HSE06 predicts that NbCr3Al2C2 [No. 156] has a lowest optical-branch frequency at the BZ center (negative for an imaginary mode) of 103.1 1/cm. PBEsol gives InAl5PSb5 [P3m1] a lowest optical-branch frequency at the BZ center (negative for an imaginary mode) of 26.00 1/cm. HSE06+D3 gives arsenic trichloride [No. 148] (at 2 gigapascals) a lowest optical-branch frequency at the BZ center (negative for an imaginary mode) of 57.33 1/cm. MACE-MPA-0 (machine-learned potential) gives Mo5Pt4Mn [No. 123] a lowest optical-branch frequency at the BZ center (negative for an imaginary mode) of 43.56 1/cm. SevenNet-0 (machine-learned potential) gives CdAc2O4 [No. 139] a lowest optical-branch frequency at the BZ center (negative for an imaginary mode) of -88.02 1/cm. PET-OMat-S (machine-learned potential) gives InB5PSb5 [No. 156] a lowest optical-branch frequency at the BZ center (negative for an imaginary mode) of 23.15 1/cm. MACE-MPA-0 (machine-learned potential) gives Pb3Zn2Se2Te3 [No. 71] a lowest optical-branch frequency at the BZ center (negative for an imaginary mode) of -116.9 1/cm. PET-MAD-S 1.6 (machine-learned potential) gives LiAg2BiCl6 [No. 146] a lowest optical-branch frequency at the BZ center (negative for an imaginary mode) of 37.53 1/cm. PBEsol predicts that Fe2NiAlC [No. 123] has a lowest optical-branch frequency at the BZ center (negative for an imaginary mode) of 140.8 1/cm. PBEsol gives LaCoSn [No. 129] a lowest optical-branch frequency at the BZ center (negative for an imaginary mode) of 58.45 1/cm. MACE-MPA-0 (machine-learned potential) gives TaCu [No. 129] a lowest optical-branch frequency at the BZ center (negative for an imaginary mode) of 64.65 1/cm. MACE-MPA-0 (machine-learned potential) predicts that ScNb4 [C2/m] has a lowest optical-branch frequency at the BZ center (negative for an imaginary mode) of 68.94 1/cm. SevenNet-0 (machine-learned potential) gives Na2Zn7Al [No. 115] a lowest optical-branch frequency at the BZ center (negative for an imaginary mode) of 50.29 1/cm. MACE-MPA-0 (machine-learned potential) gives Mn5FeCo6 [No. 65] a lowest optical-branch frequency at the BZ center (negative for an imaginary mode) of 117.1 1/cm. MACE-MPA-0 (machine-learned potential) gives α-NbO2 [I41/a] (-1% biaxial strain in the (001) plane) a lowest optical-branch frequency at the BZ center (negative for an imaginary mode) of 66.98 1/cm. rVV10 predicts that C10H16O5 [No. 1] (at 1 gigapascals) has a lowest optical-branch frequency at the BZ center (negative for an imaginary mode) of 69.93 1/cm.